Computed values

With r²SCAN+rVV10 shifted to the HSE06 gap, we obtain for Ca2Cs3Br3Cl4 (Immm, orthorhombic) a direct-transition absorption onset at α = 1 × 10⁴ cm⁻¹ of 6.22 eV, a calculated E_onset − Eg of 0.31 eV, a direct-transition absorption onset at α = 10 × 10⁴ cm⁻¹ of 6.73 eV, a direct absorption coefficient at 589 nm of 0.00 per μm and a η_max of an ideal 0.5 μm thick solar cell (direct transitions only) of 0.0 %.
With HSE06, we obtain for C16H12ClFN2 (P-1, triclinic) a calculated direct band gap of 2.66 eV and a bandgap calculated with spin–orbit coupling (SOC) of 2.66 eV.
With r²SCAN+U shifted to the HSE06 gap, we obtain for FeLi4Si2O7 (Cc, monoclinic) a n∞ of 1.65, an ion-clamped dielectric constant of 2.72, an index of refraction n for 589 nm light of 1.67, a long-wavelength birefringence of 0.013, an optical birefringence at 589 nm of 0.015 and a Vd of 55.
With r2SCAN, we obtain for NaBiSe2O8 (C2/m, monoclinic) a calculated electronic band gap of 3.7 eV.
With HSE06, we obtain for Rb2SiH4 (P21/m) a calculated direct band gap of 3.82 eV and a bandgap calculated with spin–orbit coupling (SOC) of 3.73 eV.
With r2SCAN, we obtain for Zn7Au4Ag (P-1, triclinic) a shortest Ag–Zn bond length of 2.54 Å, a minimum Zn–Zn interatomic distance of 2.54 Å and a shortest Au–Zn bond length of 2.62 Å.
Calculations on CH7N7O4 (Pc, monoclinic) with r²SCAN+rVV10 yield a Bader volume averaged over C sites of 3.9 Å3, a Bader volume averaged over H sites of 2.9 Å3, a Bader volume averaged over O sites of 15.3 Å3 and a Bader volume averaged over N sites of 11.5 Å3.
With r²SCAN+rVV10, we obtain for Au2Cs6I2Br (C2/m, monoclinic) a net magnetic moment μ of 0.1 μB/atom.
Calculations on AuIrCa6Sr2 (Fm-3m, cubic) with r2SCAN yield a Bader volume averaged over Sr sites of 41.6 Å3, a Bader volume averaged over Ca sites of 23.9 Å3, a Bader volume averaged over Ir sites of 83.1 Å3 and a Bader volume averaged over Au sites of 71.5 Å3.
With r2SCAN, we obtain for Cr2TiB4 (Immm, orthorhombic) a lightness (L*) of 76, a CIE 1976 a* coordinate of 4, a CIELAB yellow-blue coordinate b* of 5 and a metric chroma C*ab of 6.
Calculations on Sn2Ga3IrSc3 (P-62m, hexagonal) with r2SCAN yield an avg. Im ε_inter for λ from 800 to 2500 nm of 14.
Calculations on AuCu2Y2 (C2/m, monoclinic) with r2SCAN yield an Y 4d orbital occupancy per atom of 2.1, a mean energy of the filled yttrium 4d states measured from the Fermi level of -2.21 eV, a Cu 3d orbital occupancy per atom of 9.7, a mean energy of the filled copper 3d states measured from the Fermi level of -3.13 eV, an Au 5d orbital occupancy per atom of 9.6 and a mean energy of the filled gold 5d states measured from the Fermi level of -5.48 eV.
Calculations on HfIn2Br5Cl (I4mm, tetragonal) with r²SCAN+rVV10 shifted to the HSE06 gap yield a direct-transition absorption onset at α = 1 × 10⁴ cm⁻¹ of 3.90 eV, a calculated E_onset − Eg of 0.34 eV, a direct-transition absorption onset at α = 10 × 10⁴ cm⁻¹ of 4.21 eV, a direct absorption coefficient at 589 nm of 0.00 per μm and a η_max of an ideal 0.5 μm thick solar cell (direct transitions only) of 0.1 %.
Calculations on AlCu2Y (P63/mmc, hexagonal) with r2SCAN yield an absorption cross section per unit volume of a small sphere in water from 400 to 700 nm of 23 μm²/μm³ and an absorption cross section per unit volume of a small sphere in water from 700 to 1350 nm of 7.6 μm²/μm³.
Calculations on α-La2S3 with r²SCAN+rVV10 yield a Pugh's ratio B/G of 2.09, a longitudinal wave velocity of 5.03 km/s, a vt of 2.72 km/s, a Debye velocity of 3.03 km/s, a ΘD of 309 K and an amorphous limit of the lattice thermal conductivity of 0.68 W m⁻¹ K⁻¹. Experiment gives it a Debye temperature of 317 K (α).
With r²SCAN+rVV10, we obtain for SnInPmBr6 (P-31c, trigonal) (remark: 4f levels left out) a calculated direct band gap of 2.98 eV, a bandgap calculated with spin–orbit coupling (SOC) of 2.78 eV and a calculated smallest same-k valence-to-conduction gap with SOC of 2.84 eV.
With r2SCAN, we obtain for Ni4GaGe3 (Pmc21) an Im ε_inter at ħω = 3 eV of 10 and an Im ε_inter at ħω = 5 eV of 14.
With r2SCAN, we obtain for ScTbGe (I4/mmm, tetragonal) a plasma energy of 2.28 eV, a √⟨v_F²⟩ of 2.92 ×10⁵ m/s, an interconnect figure of merit ρλ of 29.5 ×10⁻¹⁶ Ω m², a lowest Drude plasma frequency of 1.52 eV, a largest principal plasma frequency of 2.57 eV and a product of resistivity and electron mean free path along the most favourable axis of 23.3 ×10⁻¹⁶ Ω m².
Calculations on TaCrInO6 (P42nm, tetragonal) with r²SCAN+U yield a distance to the convex hull of 90 meV atom⁻¹, a crystal density of 7.25 g/cm^3 and a formation energy with SOC of -2.420 eV per atom.
Calculations on MgBa2C6O6N6 (R-3, rhombohedral) with r2SCAN yield a mh* (ab plane) of 8.8 m_0 and an effective mass of holes in the c direction of 13 m_0.
With r²SCAN+rVV10, we obtain for Cs2S2 (Immm) an absolute value of the nuclear quadrupole coupling constant of sulfur of 46.1 MHz and a highest-frequency S NQR line of 23.0 MHz.
Calculations on SrMn3As3O12 (Imma, orthorhombic) with HSE06 yield a calculated direct band gap of 1.69 eV.
With r2SCAN, we obtain for SnBiCa2O6 (R3, rhombohedral) a N(EF) with SOC of 0.25 per eV per atom.
Calculations on Fe3Ta4 (I4/mmm, tetragonal) with r2SCAN yield a saturation magnetization of 0.45 T and a P(EF) of 0.0 %.